Computed values

crystal; space group; functional; result
AuSiTe; Pnma; r2SCAN+rVV10; "plasma energy 3.75 eV; RMS Fermi velocity 8.55 ×10⁵ m/s; ρ_0λ product 32.4 ×10⁻¹⁶ Ω m²; smallest intraband plasma frequency 1.38 eV; highest plasma frequency ω_p in any direction 6.06 eV; ρλ product along the best axis 12.5 ×10⁻¹⁶ Ω m²"
C13H12CrO5; P-1; r2SCAN+rVV10 shifted to the HSE06 gap; "index of refraction at 43° to the b-axis for a wavelength of 589 nm 1.84; index of refraction at 51° to the b-axis for a wavelength of 589 nm 1.86; principal refractive index at 589 nm (46° from a) 1.97"
Hf6RhZn5; Immm; r2SCAN; "lightness in the CIE L*a*b* color space 79; CIE a* -1; CIE 1976 b* coordinate 2; C* value in CIELAB color space 2"
zirconium molybdenum silicide (Zr2Mo3Si4); P2_1/c; r2SCAN; "closest Si–Si contact distance 2.46 Å; shortest Mo–Si bond length 2.48 Å; shortest Zr–Si bond length 2.72 Å"
Nb5W5Mo2; C2/m; r2SCAN; "V_zz(Mo) 1.28 ×10²¹ V/m²; EFG asymmetry parameter η at the Mo site 0.10; modulus of the molybdenum nuclear quadrupole coupling e²Qq/h 0.679 MHz; highest zero-field quadrupole resonance frequency of the Mo nuclei 0.203 MHz"
magnesium rhodium antimonide (Mg3Rh4Sb); R-3m; r2SCAN; "mean Bader effective charge Q_B of Mg 1.60 e; mean Bader effective charge Q_B of Rh -1.30 e; mean Bader effective charge Q_B of Sb 0.42 e"
cesium americium fluoride (Cs2AmF6); P-3m1; r2SCAN; calculated band-gap energy 1.27 eV
C10H16Br4Se; C2/c; r2SCAN+rVV10; formation energy per atom -0.13 eV per atom